DFT results

With DD-r2SCAN, we obtain for an Al-for-Mg substitution neighboring a Mg monovacancy in magnesium oxide (Fm-3m, #225) (lowest-energy configuration for each charge state) (remark: not checked against measurements) a relaxation volume (charge 0) of -2.4 Å³.
With DD-r2SCAN, we obtain for a Ge-for-Al substitution neighboring a S-for-N substitution in wurtzite aluminum nitride (P63mc, #186) (lowest-energy configuration for each charge state) (remark: not checked against measurements) a relaxation volume (charge -1, Fermi level at the valence band top) of 21.9 Å³, a relaxation volume (charge -1, Fermi level at the conduction band bottom) of 14.9 Å³, a slope of the formation energy with tensile biaxial strain in the (001) plane (charge -1, Fermi level at the valence band top) of -455 meV/%, a slope of the formation energy with tensile strain under uniaxial stress along [100] (charge -1, Fermi level at the valence band top, minimum over orientations) of -177 meV/% and a slope of the formation energy with tensile strain under uniaxial stress along [100] (charge -1, Fermi level at the valence band top, maximum over orientations) of -132 meV/%.
With DFT-r2SCAN, we obtain for Zn on In's site next to interstitial F in bixbyite In2O3 (Ia-3) (in its lowest form at each charge) (remark: not checked against measurements) a relaxation volume (charge -1, Fermi level at the valence band top) of 2.8 Å³ and a relaxation volume (charge -1, Fermi level at the conduction band bottom) of -2.6 Å³.
With DFT-r2SCAN, we obtain for a N-for-O substitution neighboring a Si-for-Al substitution in alpha-aluminum oxide (lowest-energy configuration for each charge state) (remark: not checked against measurements) a relaxation volume (charge -2, Fermi level at the valence band top) of 12.3 Å³, a relaxation volume (charge -2, Fermi level at the conduction band bottom) of -3.6 Å³, a slope of the formation energy with tensile biaxial strain in the (001) plane (charge -2, Fermi level at the valence band top) of -528 meV/%, a slope of the formation energy with tensile strain under uniaxial stress along [100] (charge -2, Fermi level at the valence band top, minimum over orientations) of -195 meV/% and a slope of the formation energy with tensile strain under uniaxial stress along [100] (charge -2, Fermi level at the valence band top, maximum over orientations) of -175 meV/%.